DFT results

KLiCdTe2 (space group P3m1) was studied in DFT (r2SCAN), where its lattice thermal conductivity at room temperature, averaged over x, y and z equals 1.770 W/m-K, its κph(300 K) perpendicular to the c axis equals 2.155 W/m-K, its c-axis component of the lattice thermal conductivity tensor at room temperature equals 1.000 W/m-K and its average lattice thermal conductivity of the isotopically pure crystal at room temperature equals 1.800 W/m-K.
Within PET-OMat-S (machine-learned potential), Cs2HgSe2 (space group I4/mmm) is found to have a lattice thermal conductivity at room temperature, averaged over x, y and z of 0.495 W/m-K, a κph(300 K) perpendicular to the c axis of 0.524 W/m-K, a c-axis component of the lattice thermal conductivity tensor at room temperature of 0.437 W/m-K and an average lattice thermal conductivity of the isotopically pure crystal at room temperature of 0.494 W/m-K.